{"compound": "VF4", "space_group": "I4/mmm", "system": "element: V", "method": "r²SCAN+U+V", "mean U_LR (r2SCAN) [eV]": 5.51, "average metal–ligand intersite Hubbard V from linear response (r2SCAN) [eV]": 1.23}